Sn2AuMg6 (Immm)
functional: DFT-r2SCAN
wavelength (dip in reflectance): 630 nm
reflectance (dip in reflectance): 31 %

Sc3O3(PO4) (R3m)
functional: DFT-r2SCAN
hole mass (in the ab plane): 3.8 m_e
hole mass (along c): 2.6 m_e

RbIn2TiBr6 (P-1)
functional: r2SCAN+U+rVV10
electron mass (at 4° from b): 2.1 m_e
electron mass (at 23° from c): 5.0 m_e
electron mass (at 12° from the normal to the bc plane): 9.3 m_e

KLiFe2I8 (C2/m)
functional: r2SCAN+U+rVV10
mean Bader charge (K): 0.86 e
mean Bader charge (Li): 0.91 e
mean Bader charge (Fe): 1.16 e
mean Bader charge (I): -0.51 e

YSc2Rh9 (R-3m)
functional: DFT-r2SCAN
width of hyperbolic range: 0.00 eV
mean interband ε2 from 800 to 2500 nm: 64

Ga3La10As3 (P-62m)
functional: DFT-r2SCAN
field gradient Vzz (Ga): 2.73 ×10²¹ V/m²
field gradient's asymmetry (Ga): 0.18
quadrupole coupling size (Ga): 11.3 MHz
highest NQR line (Ga): 5.67 MHz
field gradient Vzz (As): 6.62 ×10²¹ V/m²
field gradient's asymmetry (As): 0.61

BiAm3O3 (C2/m)
functional: DFT-r2SCAN
elastic constant (C44): 35.9 GPa
elastic constant (C55): 39.7 GPa
elastic constant (C66): 35.1 GPa
elastic constant (C15): 10.5 GPa
elastic constant (C25): 2.1 GPa
elastic constant (C35): -7.3 GPa

Mg8PtZn2 (C2/m)
functional: DFT-r2SCAN
interband ε2 (3 eV): 6.8
interband ε2 (5 eV): 2.1

PbMn2O6 (P-31m)
functional: r2SCAN+U
volume: 10.7 Å³ per atom

KLiInF5 (C2/c)
functional: DFT-r2SCAN
r2SCAN gap without the coupling: 6.08 eV

MnBr3 (P-1)
functional: r2SCAN+U+rVV10
nearest neighbours (Mn–Br): 2.44 Å

C17H10ClN3O2 (P-1)
functional: r2SCAN+rVV10 shifted to the HSE06 gap
refractive index at long wavelengths: 1.96
electronic permittivity: 3.83
refractive index at 589 nm: 2.08
birefringence at long wavelengths: 0.755
birefringence at 589 nm: 0.952
Abbe number: 8.1

1T'-TaTe2 (C2/m)
functional: r2SCAN+rVV10
colour CIELAB (L*): 69
colour CIELAB (a*): 1
colour CIELAB (b*): 4
colour CIELAB (C*): 4

TiMgAg2Se4 (I-4)
functional: r2SCAN with spin–orbit coupling
valence spin splitting: 29 meV
conduction spin splitting: 0.00 meV

AlGaNb6 (Pm-3)
functional: DFT-r2SCAN
wavelength (dip in reflectance): 470 nm
reflectance (dip in reflectance): 51 %

buergerite tourmaline NaFe3Al6Si6O30B3F
functional: DFT-HSE06
calculated least direct gap: 3.96 eV